1. freestanding ZrO2 membrane with (111) faces and 5 cation layers, derived from the polar oIII polymorph (Pca2_1), polar axis c, with 1 × (3 O replaced by 2 N) on each face per 46 Å² cell: r²SCAN+rVV10 (remark: not checked against measurements; it may have no barrier to the lower form; only metastable) mean bond length of N bound to 3 cations (at the polarization's positive face) 2.12 Å, mean Bader charge of N bound to 3 cations (at the polarization's positive face) -1.64 e, mean bond length of N bound to 4 cations (at the polarization's positive face) 2.17 Å, mean Bader charge of N bound to 4 cations (at the polarization's positive face) -1.69 e, mean bond length of O bound to 2 cations (at the polarization's positive face) 2.02 Å, mean Bader charge of O bound to 2 cations (at the polarization's positive face) -1.31 e
2. a free-standing (11-20) film of 10 cation layers cut from wurtzite (P63mc) GaN, with 1 H2O taken up on each face per 29 Å² cell: r²SCAN+rVV10 (remark: not checked against measurements) mean bond length of N bound to 3 cations (at the surface) 1.88 Å, mean Bader charge of N bound to 3 cations (at the surface) -1.55 e, mean bond length of NH bound to 3 cations (at the surface) 1.95 Å, mean Bader charge of NH bound to 3 cations (at the surface) -1.03 e, mean bond length of OH bound to 1 cation (at the surface) 1.82 Å, mean Bader charge of OH bound to 1 cation (at the surface) -0.67 e
3. a free-standing (10-10) film of 6 cation layers cut from wurtzite (P63mc) AlN, 2×1 cell, with 1 NH3 taken up on each face per 31 Å² cell: r²SCAN+rVV10 (remark: not checked against measurements) mean bond length of N bound to 3 cations (at the surface) 1.82 Å, mean Bader charge of N bound to 3 cations (at the surface) -2.35 e, mean bond length of N bound to 4 cations (at the surface) 1.90 Å, mean Bader charge of N bound to 4 cations (at the surface) -2.40 e, mean bond length of NH bound to 3 cations (at the surface) 1.91 Å, mean Bader charge of NH bound to 3 cations (at the surface) -1.64 e
4. T-phase (P42/nmc) Hf0.5Zr0.5O2 (101) film with 5 layers of metal ions and vacuum on both sides, indexed on a 3.6 × 3.6 × 5.2 Å cell, Hf and Zr in alternate planes, with 1 × (3 O replaced by 2 N) on each face per 45 Å² cell: r²SCAN+rVV10 (remark: not checked against measurements; it may have no barrier to the lower form; only metastable) mean bond length of N bound to 3 cations (at the face with the lower vacuum level) 2.11 Å, mean Bader charge of N bound to 3 cations (at the face with the lower vacuum level) -1.66 e, mean bond length of O bound to 2 cations (at the face with the lower vacuum level) 2.02 Å, mean Bader charge of O bound to 2 cations (at the face with the lower vacuum level) -1.32 e, mean bond length of O bound to 3 cations (at the face with the lower vacuum level) 2.18 Å, mean Bader charge of O bound to 3 cations (at the face with the lower vacuum level) -1.36 e